First-principles data

Ni₂PtRu (space group #123) / WC (remark: doubtful) / Fermi velocity averaged over the Fermi surface: 2.932 10⁵ m/s
ordered Hf₀.₄Zr₀.₆Se₀.₈Te₁.₂ (space group #8) / r²SCAN+D3(BJ) / calculated E_g: 0.00 eV
MgAuSb (space group F-43m) / DFT (LDA) / DOS near E_F (about ±0.2 eV): 0.189 states/eV per atom / Fermi velocity averaged over the Fermi surface: 7.175 10⁵ m/s
AuCs₅O₂Se (space group #123), Pb-for-Au substitution, 1 out of 4 / DFT-r2SCAN / total magnetic moment per cell: 1 μB / largest on-site spin moment: 0.053 μB
Hf₃SiO₈ (space group #71) / DFT-HSE06 (remark: doubtful: it includes the strain energy of another functional's geometry) / enthalpy of formation: -3.38 eV/atom
AuPd₃Sb₈ (0001) surface (space group #148), 11.3 Å thick layer / DFT-r2SCAN / surface energy: 0.90 J/m²
CaRb₂Cl₂I₂ (100) surface (space group #139), 5.3 Å thick layer / DFT-HSE06 / ⟨d_NN⟩: 3.001 Å / slab thickness between the outermost nuclei: 3.013 Å / minimum distance between any two atoms: 2.624 Å
Al₂Ti₆N (space group #164), Zn-for-Al substitution, 1 out of 6 / PET-MAD-S 1.6 (machine-learned potential) / ΔE_sub: 0.81 eV
NaCNS (space group Pnma) / mBEEF / calculated maximum bandgap in the neighbourhood of the Fermi energy: 4.873 eV / calculated occupied-unoccupied gap: 4.873 eV
A15 Nb₃Si (space group #223), Pd-for-Si substitution, 1 out of 8 / rVV10 / DOS near E_F (about ±0.4 eV): 1.022 states/eV per atom
Hf2CoCu3Al2 (space group P3m1) / r²SCAN+SOC / DOS near E_F (about ±0.4 eV): 0.468 states/eV per atom
Mg2Cd3Se2Te3 (space group I-4m2), (100) surface, 4.5 Å film / optPBE-vdW / calculated direct band gap: 1.780 eV
HfNiGe (space group Pnma) / DFT-HSE06 (remark: doubtful: it includes the strain energy of another functional's geometry) / enthalpy of formation: -0.81 eV/atom
MoLaO₄ (010) surface (space group #15), 5.7 Å thick layer / DFT-HSE06 / largest on-site spin moment: 0.507 μB
ZnSnS₂ (space group #8), atomically thin sheet, number of layers: 3 / MS-PBEl (remark: doubtful) / ionisation energy: 5.85 eV
Mg8Ag2In (space group Imm2) / DFT-r2SCAN / lattice parameter along the a axis: 4.729 Å / lattice parameter b: 14.14 Å / lattice parameter c: 6.943 Å / mass per unit volume: 3.755 g/cm³ / ⟨d_NN⟩: 2.855 Å / minimum distance between any two atoms: 2.778 Å